Computed values

| Formula | Case | Method | Remark | Areal density of O(film)–Mo(electrode) contacts [per nm²] | Minimum distance between O in the film and Mo in the electrode [Å] | Mean contact distance between the film's oxygen and the electrode's molybdenum atoms [Å] | Areal density of La(film)–Mo(electrode) contacts [per nm²] | Minimum distance between La in the film and Mo in the electrode [Å] | Mean contact distance between the film's lanthanum and the electrode's molybdenum atoms [Å] |
|---|---|---|---|---|---|---|---|---|---|
| Mo/o-Hf₀.₅Zr₀.₅O₂/Mo stack in short circuit ((001)-oriented Pca2_1 film, (110)-oriented metal) | 8 cation planes thick, ordered alloy, bcc Mo strained to fit the film, abrupt single-domain model, polarization counted from cubic fluorite, with La in place of all the outermost cations and 1/2 O removed for each outermost cation at its top interface, polarized away from the top interface, at the interface that the polarization points away from | r2SCAN+rVV10 | not checked against measurements; the film reconstructed here | 12.6 | 2.05 | 2.14 | 30.3 | 3.17 | 3.79 |